Computed values

NH2* + O* → NH* + OH* on Mo(111) was studied in harmonic transition-state theory on rev-vdW-DF2 (remark: this method missed its lab check on barriers), where its base-10 logarithm of the per-site forward rate constant in s⁻¹ at 200 °C and unit coverages equals 5.8, its base-10 logarithm of the per-site forward rate constant in s⁻¹ at 300 °C and unit coverages equals 7.0, its base-10 logarithm of the per-site forward rate constant in s⁻¹ at 400 °C and unit coverages equals 7.8 and its log10 of the reverse rate constant in s⁻¹ at 300 °C, per site at unit coverages equals 9.6.

Within harmonic transition-state theory on RPBE//rev-vdW-DF2, CCHCH2CHCCHCH2CO(ads) → CCHCH2CHCCCH2CO(ads) + H(ads) on the Ir(111) surface is found to have a log₁₀ of the forward rate constant k_f (s⁻¹) at 200 °C of 9.3, a log₁₀ of the forward rate constant k_f (s⁻¹) at 300 °C of 10.1, a log₁₀ of the forward rate constant k_f (s⁻¹) at 400 °C of 10.6 and a log10 of the reverse rate constant in s⁻¹ at 300 °C, per site at unit coverages of 6.5.

CH2CHCH2O(ads) → CH2CHCHO(ads) + H(ads) on the Ru(0001) surface was studied in harmonic transition-state theory on r²SCAN+rVV10//rev-vdW-DF2 (remark: the same calculation in rev-vdW-DF2 missed its lab check on barriers), where its log₁₀ of the forward rate constant k_f (s⁻¹) at 200 °C equals 9.4, its log₁₀ of the forward rate constant k_f (s⁻¹) at 300 °C equals 10.1, its log₁₀ of the forward rate constant k_f (s⁻¹) at 400 °C equals 10.6 and its log10 of the reverse rate constant in s⁻¹ at 300 °C, per site at unit coverages equals 4.1.

Within harmonic transition-state theory on RPBE//rev-vdW-DF2, RhH(PF3)(ads) → Rh(PF3)(ads) + H(ads) on the Rh(111) surface (remark: a ligand is bound by another atom than usual) is found to have a log₁₀ of the forward rate constant k_f (s⁻¹) at 200 °C of 13.0, a log₁₀ of the forward rate constant k_f (s⁻¹) at 300 °C of 13.1 and a log₁₀ of the forward rate constant k_f (s⁻¹) at 400 °C of 13.1.

the Ti(NH)Br* + H* → Ti(NH)* + HBr* step on the (100) surface of TiN with mixed N/Ti termination was studied in harmonic transition-state theory on optB88-vdW//rev-vdW-DF2 (remark: the same calculation in rev-vdW-DF2 missed its lab check on barriers; freeing the products takes more than this barrier; only an estimate, as no saddle converged; a reactant or product has no intact minimum), where its base-10 logarithm of the per-site forward rate constant in s⁻¹ at 200 °C and unit coverages equals -15.9, its base-10 logarithm of the per-site forward rate constant in s⁻¹ at 300 °C and unit coverages equals -10.7 and its base-10 logarithm of the per-site forward rate constant in s⁻¹ at 400 °C and unit coverages equals -7.0.